cubic tantalum metal in Im-3m, No. 229 ([221] tensile deformation with full transverse and shear relaxation) was studied in r²SCAN (remark: this method missed its lab check; in r2SCAN an instability sets in before the peak), where its ideal tensile strength (first maximum of the true stress) equals 26.6 GPa and its ideal strength to Young's modulus ratio equals 0.141.
Within r²SCAN, orthorhombic titanium disilicide in Fddd, No. 70 (C54 phase, b < a < c, uniaxial tension along [001], all other stress components relaxed) (remark: this method missed its lab check; in r2SCAN an instability sets in before the peak) is found to have an ideal tensile strength (first maximum of the true stress) of 31.2 GPa and an ideal strength to Young's modulus ratio of 0.074.
Within RPBE, Si substituting for Mo at the Σ9 (114)[1-10] symmetric tilt grain boundary in bcc Mo (36-site bicrystal (narrowest width 4.5 Å, GBs 14 Å apart) with one Si per 0.21 nm² of GB, stretched normal to the GB plane at 0 K with the lateral cell vectors frozen) (remark: not checked against measurements; usually a few % past an instability) is found to have an ideal tensile strength (ITS, max. normal stress) of 23.6 GPa.
Ge in Fd-3m (in tension along [210], other stresses relaxed) was studied in RPBE (remark: the same calculation in r2SCAN missed its lab check), where its ideal tensile strength (first maximum of the true stress) equals 11.0 GPa.
Within HSE06 on r2SCAN geometries, an ordered substitutional alloy with Ti occupying 1/16 of the Si sites in elemental silicon in Fd-3m, No. 227 (cell formula Si15Ti, SG F-43m, charge 0, tensile axis [111], other σij = 0) (remark: not checked against measurements; a rough estimate, from a coarse k-mesh; earlier instabilities weren't tested) is found to have an ideal strength in tension, estimated at the strain where the r2SCAN stress peaks of 19.3 GPa.
cubic cobalt disilicide in Fm-3m, No. 225 (fluorite structure, [100] tension superimposed on a constant hydrostatic tension of 2 GPa, other stress components relaxed, stress and strain relative to the hydrostatic state) was studied in RPBE (remark: not checked against measurements; in r2SCAN an instability sets in before the peak), where its ideal tensile strength (first maximum of the true stress) equals 32.9 GPa and its engineering strain corresponding to the ideal tensile strength equals 55 %.
TiN in Fm-3m (in tension along [221], other stresses relaxed) was studied in r²SCAN (remark: this method missed its lab check; in r2SCAN an instability sets in before the peak), where its ideal tensile strength (first maximum of the true stress) equals 60.0 GPa and its ideal strength to Young's modulus ratio equals 0.128.
cubic copper in Fm-3m, No. 225 (relaxed [100] tensile loading at a fixed hydrostatic pressure of −2 GPa, stress and strain measured from equilibrium at that pressure) was studied in GGA-PBEsol (remark: not checked against measurements; in r2SCAN an instability sets in before the peak), where its ideal tensile strength (first maximum of the true stress) equals 27.3 GPa and its engineering strain corresponding to the ideal tensile strength equals 37.5 %.
Within r²SCAN, hexagonal tantalum mononitride in P-6m2, No. 187 (WC-type, uniaxial tension along [10-11], other stress components relaxed) (remark: this method missed its lab check) is found to have an ideal tensile strength (first maximum of the true stress) of 38.8 GPa and an ideal strength to Young's modulus ratio of 0.066.
the Σ5 (310)[001] symmetric tilt grain boundary in fcc Ag (tensile test perpendicular to the GB plane at 0 K with fixed in-plane lattice parameters, 40-site bicrystal 4.1 Å wide at its narrowest, GBs 13 Å apart, E_cut = 450 eV) was studied in RPBE (remark: not checked against measurements; usually a few % past an instability), where its ideal tensile strength (ITS, max. normal stress) equals 6.0 GPa.
hexagonal ruthenium metal in P63/mmc, No. 194 (relaxed [2-1-10] tensile loading at a fixed hydrostatic pressure of −2 GPa, stress and strain measured from equilibrium at that pressure) was studied in r²SCAN (remark: not checked against measurements), where its ideal tensile strength (first maximum of the true stress) equals 30.2 GPa and its engineering strain corresponding to the ideal tensile strength equals 12.5 %.
Within r²SCAN, cubic calcium difluoride in Fm-3m, No. 225 (CaF2 prototype, tensile axis ∥ [110], all other σij = 0) (remark: this method missed its lab check; in r2SCAN an instability sets in before the peak) is found to have an ideal tensile strength (first maximum of the true stress) of 12.8 GPa and an ideal strength to Young's modulus ratio of 0.124.